Calculated properties

Task: estimate the transition-state theory on r2SCAN+rVV10 (no better than guessing on published processes) result for the initial uptake of (1-ethyl-1,4-cyclohexadiene)(ethylbenzene)ruthenium after the inhibitor (dimethylamino)trimethylsilane (100 Pa; a layer with a one-molecule gap in each cell wherever it stays) on bare TiN(100) versus amorphous SiO2 with 4.1 OH per nm² (precursor at 10 Pa) (remark: this method missed its lab check on sticking probabilities; first steps on ideal surfaces, not a film's selectivity; one patch of a glass that a learned potential made; the limits are for a further step that takes 1 s or no time; the reference surface relaxed to a lower form; the slab has a lower form; this approach missed its lab check on selectivity; uptake on SiO2 is rough; uptake on TiN(100) may be too low).
Answer: lower bound of log10 of the TiN(100)-to-SiO₂ uptake-rate ratio at 150 °C 2.4, lower bound of log10 of the TiN(100)-to-SiO₂ uptake-rate ratio at 250 °C 2.1, upper limit of log10 of the uptake rate on TiN(100) over that on SiO₂ at 150 °C 12.4 and upper limit of log10 of the uptake rate on TiN(100) over that on SiO₂ at 250 °C 12.9